Calculated properties

| Compound | System | Theory | Remark | Binding energy E_b of the hafnium 4f7/2 level with respect to the vacuum level of the surface without adsorbates (calibrated to one measured line) [eV] |
|---|---|---|---|---|
| clean m-HfO2(001) | surface Hf atom (bonded to 6 O, and to Co of the adsorbate; 1.1 Å below the adsorbate-free surface's top heavy atom) beside intact adsorbed CoCp(CO)2, coverage 0.95 × 10¹⁴ cm⁻² | r2SCAN ΔSCF on r2SCAN+rVV10 geometries | its lab check passed, but had no case like this; the surface is metastable, as it has a lower form; its calibration, in a metal, may not carry over; a bond of the surface opens; less sure, as electrons probably drifted into a level that the hole pulls down; less sure for a transition metal in a compound | 21.81 |